First-principles data

We ran BLYP+D3(BJ) on a Pb atom occupying an Ag lattice site in Ag2CaC2O6 (space group R-3, no. 148) (1 in 8) and found that its calculated largest eigenvalue gap in the neighborhood of the Fermi level is 1.163 eV and its calculated HOMO-LUMO gap is 0.019 eV.

When a Sb atom occupying a Se lattice site (site 2 of 2) in W3Se2Te4 (space group P3m1, no. 156) (1 in 8) is calculated with rVV10, the calculated largest eigenvalue gap in the neighborhood of the Fermi level is 0.498 eV and the calculated HOMO-LUMO gap is 0.000 eV.

When As substituting for Se (next to 3 Cu and 1 Nb) in Cu6TaNbSe8 (space group F-43m) (12.5% As) is calculated with HSE06, the calculated largest eigenvalue gap in the neighborhood of the Fermi level is 2.031 eV and the calculated HOMO-LUMO gap is 0.000 eV.

We ran r²SCANh on S substituting for I in InTeI (space group C2/m) (1 in 12) and found that its calculated largest eigenvalue gap in the neighborhood of the Fermi level is 1.106 eV, its calculated HOMO-LUMO gap is 0.867 eV, its net μ_spin per cell is 1 Bohr magnetons and its largest atomic spin magnetic moment is 0.538 Bohr magnetons.

When a Be atom occupying a Mg lattice site in Cd3MgS4 (space group P-4m2, no. 115) (1 in 4) is calculated with r2SCAN, the calculated largest eigenvalue gap in the neighborhood of the Fermi level is 1.980 eV and the calculated HOMO-LUMO gap is 1.980 eV.

When GaP (sphalerite) is measured, the band gap is 2.3 eV. We ran CAM-B3LYP on gallium phosphide (GaP) (space group P42/mnm, no. 136) and found that its calculated largest eigenvalue gap in the neighborhood of the Fermi level is 4.433 eV and its calculated HOMO-LUMO gap is 4.433 eV.

We ran HSE06 on Cs2LiAlCl6 (space group Fm-3m) and found that its calculated largest eigenvalue gap in the neighborhood of the Fermi level is 5.377 eV and its calculated HOMO-LUMO gap is 5.377 eV.

We ran AM05 on an Al atom occupying a Si lattice site in tribarium silicate (Ba3SiO5) (space group P-43m, no. 215) (1 in 4) and found that its calculated largest eigenvalue gap in the neighborhood of the Fermi level is 3.596 eV and its calculated HOMO-LUMO gap is 0.000 eV.